Calculated properties

amorphous InGaZnO4 (cooled at 3 K/ps), O atom (neighbours Ga at 1.84 Å (which has 4 O), Zn at 1.99 Å (4 O), Zn at 2.05 Å (4 O), Zn at 2.10 Å (4 O)), defect-free, quenched sample 3; HSE06 ΔSCF on r2SCAN geometries (remark: not checked against measurements; a learned potential made the glass); ΔE_B(O 1s) with respect to the pristine-film O average: 0.34 eV